Computed values

Ga2InN4Sc (R-3m), +1.2% biaxial strain in the (0001) plane
functional: PBEsol
volume per atom: 10.8 Å³ per atom

Hf2SSe5Zr (Cm)
functional: r2SCAN+D3(BJ)
volume per atom: 24.9 Å³ per atom

AlLiSe2 (I-42d)
functional: PET-OMat-S+D3(BJ) (machine-learned potential)
volume per atom: 22.5 Å³ per atom

CaCd2Se4Zn (R3m)
functional: MACE-MPA-0 (machine-learned potential)
volume per atom: 30.1 Å³ per atom

Cu2IrZn (P4/mmm)
functional: HSE06
volume per atom: 12.9 Å³ per atom

HfTiAg2 (P4mm)
functional: HSE06
volume per atom: 18.2 Å³ per atom

Li2Na2O4Sn (C2/m), -1.5% uniaxial strain along [100]
functional: SevenNet-0 (machine-learned potential)
volume per atom: 12.3 Å³ per atom

FeNbTi2V2 (C2/m)
functional: PBEsol
volume per atom: 14.7 Å³ per atom